Calculated properties

Q: What does r2SCAN with spin-orbit coupling give for monoclinic Nb12Te16Tl (Cm, monoclinic)?
A: The mean spin-splitting energy ⟨ΔE⟩ at E_F (r²SCAN) is 6 meV.

Q: What does symmetry alone (an inversion centre) give for orthorhombic AuY (Cmcm, orthorhombic)?
A: The mean spin-splitting energy ⟨ΔE⟩ at E_F (r²SCAN) is 0.000 meV.